{"formula": "bare TiN(100)", "case": "Co(CO)3(NO) adsorbed on a full inhibitor layer of butanethiol (bound by BuSH → C4H9S* + ½ H2; 5.6 per nm²), 1.78 nm² cell", "xc": "optB88-vdW//r²SCAN+rVV10", "remark": "not checked against measurements; its electronic state is in doubt; the reference layer relaxed to a lower form", "molecular adsorption energy (negative if bound) [eV]": -0.36}
{"formula": "amorphous HfO2 with 6.7 OH/nm²", "case": "H2O adsorbed on a full inhibitor layer of 2,2,6,6-tetramethyl-3,5-heptanedione (enol) (bound by Hthd + OH* → C11H19O2* + H2O; 1.7 per nm²), 1.19 nm² supercell", "xc": "optB88-vdW//r²SCAN+rVV10", "remark": "r2SCAN+rVV10 missed its lab check on layers' densities and losses; one patch of a glass that a learned potential made", "molecular adsorption energy (negative if bound) [eV]": -1.12}